Calculated properties

1. ordered SrRu₂SiAs₀.₅P₀.₅ in Amm2, orthorhombic: MS1 mean atomic volume 18.4 Å³ per atom
2. ordered Mg₀.₅Cd₀.₅Sc₄Zr in I4/mmm, tetragonal, -0.8% equibiaxial strain in (110): r²SCAN DOS near EF (about ±0.4 eV) 1.310 states/eV per atom, E_strain 1.172 meV atom⁻¹, mean in-plane stress (negative in compression) -1.049 GPa